Compound & Space group & Functional & E$_f$ [eV atom⁻¹] & experiment \\
\hline
CdAs2 & I4122 & DFT-r2SCAN & -0.1 & formation enthalpy = -18 kJ/mol \\
(H$_3$O)$_8$NiSn$_3$Cl$_{24}$·32H$_2$O & P$\bar{1}$ & r2SCAN+rVV10 & -1.1 & - \\